Simulation summary

Ca₃Pd₃Au [Cmcm] by r2SCAN → mean atomic volume 22.2 Å3/atom
Cs₃Yb(SO₄)₃ [Cc] by HSE06 → calculated E_g 4.40 eV
NbNi₂TeSe₂ [P2₁/m] by r²SCAN+rVV10 → 5p orbital population per Te atom (occupied states) 4.2, occupied Te 5p band center relative to the Fermi level -3.29 eV, 4p orbital population per Se atom (occupied states) 4.4, occupied Se 4p band center relative to the Fermi level -3.98 eV
IrSn4 [Ccce] by r2SCAN → interband contribution to ε_2 at 0.5 eV 40, interband contribution to ε_2 at 0.75 eV 48, interband contribution to ε_2 at 1 eV 36, interband contribution to ε_2 at 1.25 eV 30, interband contribution to ε_2 at 1.5 eV 32, interband contribution to ε_2 at 2 eV 27
CrRh6Zn [P4/mmm] by r2SCAN → D(E_F) 1.07 per eV per atom
V₂O₄(SO₄) [Pnma] by r²SCAN+rVV10 → minimum sulfur–oxygen bond distance d_min 1.42 Å, minimum vanadium–oxygen bond distance d_min 1.62 Å
Ca2NiSbO6 [P21/m] by r²SCAN+U → V_zz(Ni) 3.71 ×10²¹ V/m², Ni-site field-gradient asymmetry parameter 0.34, absolute value of the nuclear quadrupole coupling constant of nickel 14.5 MHz, highest Ni NQR frequency 7.41 MHz, V_zz(Sb) 10.5 ×10²¹ V/m², Sb-site field-gradient asymmetry parameter 0.82
Ba₅Au₂Sn [I4/mcm] by r2SCAN (remark: metallic, and in good metals electrons carry most of the heat) → B/G ratio 2.96, P-wave velocity V_P 2.35 km/s, transverse sound velocity 1.14 km/s, Debye-averaged speed of sound 1.28 km/s, characteristic Debye temperature Θ 112 K, minimum lattice thermal conductivity 0.22 W m-1 K-1